DFT results

| formula | symmetry | system | method | remark | result |
|---|---|---|---|---|---|
| monoclinic ZrO2(010) between TiN(001) electrodes with 5.5 more O per nm² | - | Zr atom (bonded to 8 O at 2.10 to 2.53 Å; 3.2 Å from the defect's centre; 3.0 Å into the monoclinic ZrO2(010) from the electrode's outer plane) at H on O's site (2.0 Å into the monoclinic ZrO2(010) from the electrode's outer plane) in a stack | LAK ΔSCF on r2SCAN geometries | atoms' shifts narrowly missed their lab check; one small model of the interface; includes a wider rearrangement of the stack; atoms move off their sites; without the defect, a final state screened by an electron from the metal, up to 1 eV under the poorly screened one; a final state screened by an electron from the metal, up to 1 eV under the poorly screened one | defect-induced shift in the Zr 3d binding energy of the same atom 0.16 eV |
| HfZrO₄ (hafnium zirconate) | Pc, No. 7 | lanthanum substituting for zirconium, polar orthorhombic phase, Hf and Zr in alternate (001) planes, charge -1, atom: Zr with 7 O at 1.98 to 2.30 Å, 3.8 Å from the defect | HSE06 ΔSCF on r2SCAN geometries | such values missed their lab check, which had only other elements | Zr 3d core-level shift relative to the perfect crystal -0.29 eV |